Calculated properties

With r2SCAN+rVV10, we obtain for the (310) alpha-Cl2Hg3S2 surface in I213 a surface formation energy of 0.40 J/m2.